First-principles data

DFT-LDA predicts that tungsten trisulfide (WS3) (P6/mmm, No. 191) (remark: doubtful: it includes the strain energy of another functional's geometry) has a ΔE (vs. P4/ncc phase) of 284.8 meV atom⁻¹.